Calculated properties

Crystal  Space group  System  Method  Remark  Result
Zn2BeO3  P42/mnm  -  r2SCAN  -  calculated direct band gap 2.71 eV
Ge1 Mn3 Y2  R-3m  (01-15) surface plane  r2SCAN  -  E_vac − EF 3.33 eV
C1 Mn2  Pnnm  (101) surface plane  r2SCAN  -  surface energy per unit area 1.86 J/m^2
Pt2 Ti1 V1  I4/mmm  -  r2SCAN  -  net spin moment 0.00 Bohr magnetons per atom
Ti2Fe3Al  Cmcm  -  r2SCAN  -  mean atomic volume 13.7 Å³ per atom
Nb2 Pd1 Sc1  P4mm  -  r2SCAN  -  mean atomic volume 18.0 Å³ per atom
K1 Nb1 Te2  R-3m  -  r2SCAN  the magnetic order is undecided  largest local moment 1.32 Bohr magnetons; magnetisation μ0M 0.00 T; absolute spin polarisation at the Fermi level 0.00 %
Al1 Fe7 Ni2  P4/mmm  -  r2SCAN  -  ΔEf -0.15 eV per atom
C3 Ir1 Zn4  P-3m1  -  r2SCAN  -  ΔEf -0.07 eV per atom
Mo3 O6 Y1  Ia-3  -  r2SCAN+U  -  calculated band gap 2.54 eV
K1 S1 Sb1 Se1  P2_1/m  -  vdW-DF3-opt2  -  volumetric mass density 3.91 g/cc; E_hull (compound itself excluded from the hull) 30 meV per atom
Ge1 Mo1 O6 Ti1  P-42_1m  -  r2SCAN+U  -  volumetric mass density 5.53 g/cc; E_hull (compound itself excluded from the hull) 28 meV per atom